Simulation summary

At the PBEsol level, Hg4SeTe3 in R3m shows an E_f of -0.15 eV atom⁻¹.

According to MACE-MPA-0 (machine-learned potential), Mg3MnSeTe3 in Amm2 (at 4 GPa) has a volume per atom of 29.6 Å3/atom.